Calculated properties

BaCaHgBi2 (#36), (110)-oriented surface, 9.4 Å film
functional: HISS+SOC
calculated band gap: 0.8 eV

V2Sn2S5Se3 (Cm)
functional: HSE06+D3(BJ)
calculated band gap: 0.0 eV

Be2Sn2P2BiSb (P1)
functional: HSE06
calculated band gap: 0.5 eV

Ca2Pt2Ge (#43), (100)-oriented surface, 9.7 Å film
functional: PBEsol
calculated band gap: 0.0 eV

MgLa2Y (#12), (100)-oriented surface, 7.8 Å film
functional: HISS
calculated band gap: 0.0 eV

ScMnRh2 (#225), (110)-oriented surface, 8.7 Å film
functional: PBEsol
calculated band gap: 0.0 eV

PdPtNi2Si4 (#6)
functional: HSE06
calculated band gap: 0.0 eV

Cs2RbAsF6 (#225), (110)-oriented surface, 13.3 Å film
functional: r2SCAN-L
calculated band gap: 4.3 eV

Y3Rh2NiIn3 (#189), (10-10)-oriented surface, 12.8 Å film
functional: PBEsol
calculated band gap: 0.0 eV

BaAg2HfSe4 (#23)
functional: sX-LDA
calculated band gap: 1.5 eV

H3GaNF3 (Aem2)
functional: PBEsol
calculated band gap: 5.4 eV

LaAg2Sn2 (#139)
functional: HSE06
calculated band gap: 0.0 eV

TiIrCoGe (I-4m2), (100) surface, 9.6 Å film
functional: r2SCAN
calculated band gap: 0.0 eV

Y2ZrRh3 (#164)
functional: HSE06
calculated band gap: 0.0 eV

Sc4TiN5 (I4/mmm)
functional: HSEsol
calculated band gap: 0.0 eV

NbNi2Te2Se (P21/m), sheet, 1 layer
functional: HSE06+D3(BJ)
calculated band gap: 0.0 eV

ScMnRuSi2 (#119)
functional: HSEsol
calculated band gap: 0.0 eV

Ca4Cu3AgTe4F4 (I-42m)
functional: HSE06
calculated band gap: 2.6 eV

Ta2SnO6 (#12), (010)-oriented surface, 5.8 Å film
functional: HSE06
calculated band gap: 3.9 eV

MnCo (#51)
functional: BLYP
calculated band gap: 0.0 eV

Ag3InSn2 (Cmcm), (010) surface, 8.5 Å film
functional: HSEsol
calculated band gap: 0.0 eV

Rb2PBr5, (100)-oriented film, about 12 Å thick (on the ordered crystal's own axes), with Cl for the outermost Br
functional: HSE06
calculated band gap: 3.1 eV

Ti2NAs (#160), (11-20)-oriented surface, 7.8 Å film
functional: PBEsol
calculated band gap: 0.0 eV

Ca4PbTe5 (#139), (100)-oriented surface, 4.5 Å film
functional: PBEsol
calculated band gap: 1.9 eV